Formula  Case  Method  Molecular ΔE_ads (negative for binding) [eV]
W (110), bare  (dimethylamino)trimethylsilane adsorbed, 1.13 nm² cell  r2SCAN+rVV10  -1.38